Calculated properties

compound & symmetry & system & method & ΔQ (0/-1) [amu^½ Å] & maximum atomic displacement between charge states 0 and -1 [angstrom] \\
\hline
monoclinic HfO2 & P21/c & Br on O's site, on the O site with 3 Hf neighbours at a mean 2.08 Å, net spin 1 μB at charge 0 and 0 μB at charge -1 & DD-r²SCAN & 1.97 & 0.13 \\